First-principles data

* rock-salt SrS (space group Fm-3m): PBEsol (remark: without LO-TO splitting) top optical phonon 185 cm⁻¹ [lab value: zone-centre TO phonon = 185 cm⁻¹]